1. beta-Si3N4 (P63/m), vacancy of N, in its lowest form at each charge: DD-r²SCAN (remark: the supercell may bias an open shell's anisotropy; not checked against measurements) lowest principal value of the elastic dipole (positive if it expands the crystal) (charge 0) -11.2 eV, middle principal value of the elastic dipole (positive if it expands the crystal) (charge 0) -3.3 eV, highest principal value of the elastic dipole (positive if it expands the crystal) (charge 0) 5.1 eV
2. bare Ag(111), ordered monolayer of the carboxylic acid C13H26O2 (R-COOH → RCOO* + ½ H2, R = dodecyl): optB88-vdW on rev-vdW-DF2 geometries (remark: not checked against measurements; a small difference, which magnifies errors) reaction energy per added molecule (on going from 3.97 to 4.63 per nm², negative if favourable) -1.5 eV, reaction energy per added molecule (on going from 4.63 to 5.56 per nm², negative if favourable) -2.3 eV
3. amorphous form of In$_2$O$_3$, O atom (bonded to 4 In; 3.20 Å from the defect) at an O vacancy (charge 0; the missing O was bonded to 3 In; nearest metals In at 1.5 Å, In at 2.0 Å, In at 2.3 Å, In at 3.4 Å and In at 3.6 Å): LAK on r²SCAN geometries (remark: such values missed their lab check; a learned potential made the glass; it may ionize in a larger cell) quadrupole coupling C_Q of ¹⁷O 1.34 MHz
4. clean monoclinic ZrO$_2$($\bar{1}$11) surface after O-to-S exchange at 6.8 sites per nm², reaction O(surface) + 1/2 S2(g) → S(surface) + 1/2 O2(g), periodic surface cell, 1.33 nm² in area: rev-vdW-DF2//r²SCAN+rVV10 (remark: not checked against measurements) mean reaction energy (from zero up to this coverage) 1.93 eV
5. amorphous Ga-Zn oxide (Ga:Zn = 5:1), O atom (bonded to 2 Ga and 1 Zn; 2.63 Å from the defect) at an O vacancy holding one H (charge -1; as H on metal; the missing O was bonded to 3 Ga; nearest metals Ga at 1.6 Å, Ga at 1.8 Å, Ga at 2.1 Å, Ga at 3.4 Å and Ga at 3.4 Å): r2SCAN (remark: not checked against measurements; a learned potential made the glass; metals trap two of the electrons, and in HSE06 such forms are almost never as stable as charge +1; without the cell's charged background, about 0.2 eV higher per unit of positive charge; with the core hole its sign may differ) initial-state O 1s binding-energy shift (relative to its element's mean in the defect-free film) -1.04 eV, initial-state O 1s binding-energy shift (relative to the same atom without the defect) -0.07 eV
6. S-covered Al(110) at a coverage of 6.7 S atoms/nm², starting from the clean surface, reaction H2S(g) → S(surface) + H2(g), periodic surface cell, 0.90 nm² in area: rev-vdW-DF2//r²SCAN+rVV10 (remark: r2SCAN+rVV10 missed its lab check; a rebuilt layer, which a real surface needn't reach) mean reaction energy (from zero up to this coverage) -1.85 eV
7. a-InGaZnO (In:Ga:Zn = 5:1:6), O atom (bonded to 4 In; 3.92 Å from the defect) at an O vacancy holding one H (charge -1; as H on metal; the missing O was bonded to 2 In and 2 Zn; nearest metals Zn at 1.9 Å, In at 2.1 Å, In at 2.1 Å, Zn at 2.5 Å and In at 3.2 Å): LAK on r²SCAN geometries (remark: such values missed their lab check; a learned potential made the glass; it may ionize in a larger cell; metals trap two of the electrons, and in HSE06 such forms are almost never as stable as charge +1) quadrupole coupling C_Q of ¹⁷O -1.53 MHz
8. hexagonal Laves phase WBe$_2$, r2SCAN-optimized geometry: LAK + Boltzmann transport with a constant mean free path (remark: not checked against measurements) transverse orbital magnetoresistance Δρ/ρ (averaged over three axes, with field times mean free path at 100 T nm) 3.0 %, transverse orbital magnetoresistance Δρ/ρ (averaged over three axes, with field times mean free path at 1000 T nm) 88 %, longitudinal orbital magnetoresistance Δρ/ρ (averaged over three axes, with field times mean free path at 100 T nm) 1.8 %, longitudinal orbital magnetoresistance Δρ/ρ (averaged over three axes, with field times mean free path at 1000 T nm) 38 %